Compound, Case, Method, Remark, "Imaginary wavenumber of F with the host held fixed, lowest of its three modes [1/cm]", "Partial-Hessian vibrational frequency (only the F atom displaced, middle of three modes) [1/cm]", Highest of the three local vibrational mode (LVM) frequencies of F in the frozen host [1/cm]
additional F atom in a-Ta50N32O18, "in one cell, at the highest saddle of the easiest endless path, with nearby atoms Ta 1.99, Ta 2.12, N 2.28 Å away", DFT-r2SCAN, a learned potential made the glass, 171, 374, 603